* ZrCu2Cd in Fm-3m: r²SCAN ρ_calc 8.58 g cm⁻³, E_coh per atom 3.81 eV/atom, DOS(EF) 0.33 per eV per atom